Calculated properties

Task: estimate the transition-state theory on optB88-vdW//r2SCAN+rVV10 result for HfCl4 adsorbed on a full inhibitor layer of butylamine (bound by BuNH2 + OH* → C4H10N* + H2O; 4.2 per nm²) on a-HfO₂ slab with 6.7 surface OH per nm² (simulation cell cross-section 1.19 nm²) (remark: not checked against measurements; it binds more strongly between the inhibitors; one patch of a glass that a learned potential made; rates may be too high at low temperature; with estimated vibrations).
Answer: activation energy for molecular desorption from the Arrhenius equation at 250 °C 0.74 eV, log10 k_des (k_des in s⁻¹) for desorption of the intact molecule at 150 °C 9.4, log10 k_des (k_des in s⁻¹) for desorption of the intact molecule at 250 °C 11.1 and log10 k_des (k_des in s⁻¹) for desorption of the intact molecule at 350 °C 12.2